Calculated properties

crystal, space group, system, theory, remark, result
W(110) (clean surface), -, "C atom (in C6H15NSi; bonded to 2 H and C, and to 2 W of the surface) of reacted SiH3(NiPr2) (split into C6H16NSi (on W) and H (on W)), θ = 0.88 nm⁻²", RPBE ΔSCF on r²SCAN+rVV10 geometries, not checked against measurements; other products may be lower, "C 1s core-electron binding energy shift (ΔCEBE) from C attached to 3 H and another C in an isolated SiH3(NiPr2) molecule, with the adsorbate-free slab's work function added -1.48 eV"
"hydroxylated α-Al2O3(0001), with 15.3 bridging OH per nm²", -, "band of the bend of OH bonded to two Al (mixed with the symmetric N-C stretch of CH3 bonded to N; rock of CH3 bonded to N; the higher in wavenumber of 2 such; 2 modes per cell) at the reacting site after the step O-H* + SiMe2(NMe2)2 → O-SiMe2(NMe2)* + HNMe2, 1.4 nm² cell", r²SCAN+rVV10, not checked against measurements; the product may have lower forms, per-cell infrared absorption intensity for light polarized normal to the surface 21 km/mol
β-Ga2O3, C2/m, "Cr on Ga's site, charge +2, spin 1/2, on the Ga site with 4 O at a mean 1.84 Å, about Cs symmetry, nucleus: Cr with 4 O at 1.67 to 1.71 Å, part of the defect and with the most spin", DD-PBE0 on HSE06 geometries, not checked against measurements, ⁵³Cr quadrupole coupling constant 15.0 MHz
the reaction CH2CO* → CH2* + CO* on Ru(0001), -, -, optB88-vdW//rev-vdW-DF2, not checked against measurements, reaction energy for separately adsorbed reactants and products -0.63 eV